compound  case  functional  remark  Ti 2p3/2 core-level binding energy (CLBE, Fermi-level reference, aligned to one measured peak) [eV]
bare (100) face of TiN  surface Ti atom (bonded to 5 N, and to N of the adsorbate; 0.1 Å below the adsorbate-free surface's top heavy atom; one of 2 alike) beside intact adsorbed SiH(NMe2)3, adsorption density 0.86 nm⁻²  r²SCAN ΔSCF on r²SCAN+rVV10 geometries  its lab check passed, but had no case like this; its calibration, in a metal, may not carry over  454.74